crystal & symmetry & case & theory & remark & result \\
\hline
Ta3WAs4 & Cc & - & r²SCAN & - & DOS near E_F (about ±0.4 eV) 0.379 states/eV per atom \\
CaCrCoC2 & I-4m2 & spins parallel & r²SCAN & - & DOS near E_F (about ±0.4 eV) 0.422 states/eV per atom; spin polarization around the Fermi energy -4.77 % \\
HfTi2PdNi3P4 & Pm & at 6 GPa & SCAN & - & DOS near E_F (about ±0.4 eV) 0.322 states/eV per atom \\
PuRuB4 & Cmmm & +3% uniaxial strain along [010], other dimensions held & HSE06 & not the ground state & DOS near E_F (about ±0.4 eV) 0.119 states/eV per atom; spin polarization around the Fermi energy 20.68 %; maximum atom-resolved spin moment 4.461 Bohr magnetons \\
IrCr2SbO8 & Cmmm & +1.5% uniaxial strain along [001] & PBEsol & - & DOS near E_F (about ±0.4 eV) 0.271 states/eV per atom; spin polarization around the Fermi energy 77.64 %; maximum atom-resolved spin moment 2.324 Bohr magnetons; strain energy per atom 2.601 meV/atom; uniaxial stress (tension positive) 5.611 GPa \\
Zr3Bi2Sb & Cmcm & - & HSE06 & - & DOS near E_F (about ±0.4 eV) 0.450 states/eV per atom \\
Ta3Co7RuAl & P3m1 & - & PBEsol+SOC & - & DOS near E_F (about ±0.4 eV) 1.312 states/eV per atom; maximum atom-resolved spin moment 0.428 Bohr magnetons; maximum absolute site-resolved orbital moment m_orb 0.028 Bohr magnetons \\
VSiC2 & P3m1 & +1% uniaxial strain along [11-20], other dimensions held & OFR2 & - & DOS near E_F (about ±0.4 eV) 0.376 states/eV per atom \\
W2Pt2AlCu & P2_1/m & -1% biaxial strain in the (001) plane & PBEsol & - & DOS near E_F (about ±0.4 eV) 0.510 states/eV per atom; strain energy per atom 3.050 meV/atom; mean in-plane normal stress in the tension-positive convention -3.654 GPa \\
Mn3Al2B2 & Cmmm & spins alternating (001) planes & PBEsol & - & DOS near E_F (about ±0.4 eV) 0.698 states/eV per atom; maximum atom-resolved spin moment 1.370 Bohr magnetons; total energy relative to the ferromagnetically initialized calculation 24.74 meV per Mn atom \\
Ba4NiAgO8 & Cmmm & +2% uniaxial strain along [100] & PBEsol & - & DOS near E_F (about ±0.4 eV) 0.762 states/eV per atom; spin polarization around the Fermi energy -19.75 %; maximum atom-resolved spin moment 0.292 Bohr magnetons; strain energy per atom 2.266 meV/atom; uniaxial stress (tension positive) 2.578 GPa \\
Mn2Cu9Sb & P4/mmm & on the lattice of Mn2Ni9Sb & r²SCAN & - & DOS near E_F (about ±0.4 eV) 0.369 states/eV per atom; spin polarization around the Fermi energy -36.54 %; maximum atom-resolved spin moment 3.821 Bohr magnetons \\